{"compound": "Ga2NSb", "space_group": "P3m1", "system": "under 5 GPa pressure", "method": "DFT-PBEsol", "mean atomic volume [Å³ per atom]": 17.1}
{"compound": "GaInAs2", "space_group": "P3m1", "method": "DFT (r2SCAN)", "mean atomic volume [Å³ per atom]": 25.6}